First-principles data

r2SCAN predicts that Y substituting for Ba (8-fold site) in Ba6Ni5O15 [R32] (1 in 6) has a unit cell dimension a of 9.766 Å, a cell length c of 12.77 Å, a mean dopant-site bond length (CN = 8) of 2.490 Å and an atomic volume change ΔΩ/Ω_0 of -3.408 %.